Simulation summary

1. HfRuN (P4/nmm): r²SCAN formation energy -1.1 eV per atom
2. KCaIrH6 (F-43m, no. 216): HSE06 formation energy -0.6 eV per atom
3. KCuO (Cmcm, no. 63): r²SCAN formation energy -1.1 eV per atom
4. Ba2SrCaBi2Br2 (R3m): PET-MAD-S 1.6 (machine-learned potential) formation energy -1.7 eV per atom
5. Hf2CoPdGe2 (P3m1): HSE06 formation energy -0.7 eV per atom
6. Al4BAs3Bi2 (R3m, no. 160): LDA (remark: doubtful: it includes the strain energy of another functional's geometry) formation energy 0.1 eV per atom
7. Sn2SSe3 (P-1): r²SCAN (remark: doubtful: it includes the strain energy of another functional's geometry) formation energy -0.4 eV per atom
8. LaAlGe (P-6m2, no. 187): MACE-MPA-0 (machine-learned potential) formation energy -0.7 eV per atom
9. TaPdS2 (R-3m, no. 166): PET-OMat-S (machine-learned potential) formation energy -0.7 eV per atom
10. La2Cu2Sn (Immm, no. 71): r²SCAN formation energy -0.5 eV per atom
11. InGa2As2Sb (Cm, no. 8): LDA formation energy -0.2 eV per atom
12. In2GaAl2N5 (I-4m2, no. 119): r²SCAN formation energy -0.7 eV per atom
13. Sc2MoB6 (P6/mmm, no. 191): PBEsol formation energy -0.9 eV per atom
14. MgSnO3 (R-3c, no. 167): r²SCAN formation energy -2.2 eV per atom
15. ScYAl2N4 (P2/m, no. 10): MACE-MPA-0+D3(BJ) (machine-learned potential) formation energy -1.5 eV per atom
16. HfTaSi (Fmmm): HSE06 (remark: doubtful: it includes the strain energy of another functional's geometry) formation energy -0.7 eV per atom
17. PbCd2S3 (Imm2, no. 44): MS1 formation energy -0.5 eV per atom
18. TaTiGe2Si2 (C2, no. 5): WC (remark: doubtful: it includes the strain energy of another functional's geometry) formation energy -0.5 eV per atom
19. TaZrWSi6 (Fmm2): PET-MAD-S 1.6 (machine-learned potential) formation energy -0.3 eV per atom
20. RbKMg2P2 (P4mm, no. 99): PBEsol+D3(BJ) formation energy -0.7 eV per atom
21. Lu2VAsO8 (I-4m2): mBEEF formation energy -2.9 eV per atom
22. Y2Ru3Ni (R-3m, no. 166): r²SCAN formation energy -0.4 eV per atom
23. CsKAg2Te2 (P-3m1, no. 164): r2SCAN+D3(BJ) formation energy -0.8 eV per atom
24. Ta2CoRu5 (I4/mmm, no. 139): PET-OMat-S (machine-learned potential) formation energy -0.2 eV per atom